With r2SCAN, we obtain for monoclinic In<sub>2</sub>KMg<sub>2</sub>NaPb<sub>2</sub>Se<sub>8</sub> (space group C2/m) a net magnetic moment of 0.0 μB/atom.

With r2SCAN, we obtain for cubic Fe<sub>14</sub>MnSi<sub>8</sub>Ti<sub>4</sub>V<sub>5</sub> (space group F-43m) (remark: the magnetic order is undecided) a net magnetic moment of 0.1 μB/atom.

Calculations on rhombohedral BaLi<sub>2</sub>ScTb<sub>3</sub>Te<sub>6</sub> (space group R3m) with r2SCAN (remark: 4f moments left out) yield a net magnetic moment of 0.0 μB/atom.

With r2SCAN, we obtain for orthorhombic Hf<sub>6</sub>N<sub>4</sub>Ni (space group Cmcm) a net magnetic moment of 0.0 μB/atom.

With r2SCAN+rVV10, we obtain for Li2Cd3Te4 (space group P-43m) a net magnetic moment of 0.0 μB/atom.

With r2SCAN, we obtain for tetragonal GeLi<sub>2</sub>NiO<sub>4</sub> (space group P4<sub>1</sub>22) a net magnetic moment of 0.0 μB/atom.

With PBEsol, we obtain for TiW (space group Fd-3m) a net magnetic moment of 0.0 μB/atom.

Calculations on orthorhombic NbRu<sub>2</sub>Ti (space group Cmmm) with r2SCAN yield a net magnetic moment of 0.0 μB/atom.